Simulation summary

crednerite CuMnO$_{2}$ by HSE06 -> calculated band gap 2.03 eV
monoclinic Zn$_{3}$(BO$_{3}$)$_{2}$ by an optimally tuned hybrid with spin-orbit coupling -> calculated band gap 6.40 eV